a mean-field microkinetic model on RPBE//rev-vdW-DF2 (worse than guessing on published processes) gives thermal ALD of Ir on Ir(111) from Ir(CH2CHCHCH2)Cp, then O2, then NH3 (doses: 10 Pa for 2 s then 100 Pa for 10 s then 100 Pa for 10 s, with 5 s purges) (remark: this model missed its lab check; the model has no sink for the precursor's carbon, so any that stays limits growth; etching; that may be false, as this functional puts deposition too far uphill; not yet steady; etching may be this functional's error) a net Ir growth per cycle at 200 °C of -260 atoms/nm².